Y<sub>4</sub>CuSeS<sub>2</sub> [P2/m], point defect Sc<sub>Y</sub> (next to 2 Cu, 3 S and 1 Se), 1 out of 16 by DFT (PBEsol) => electronic DOS in a window of about ±0.4 eV centered on the Fermi energy 0.522 states/eV per atom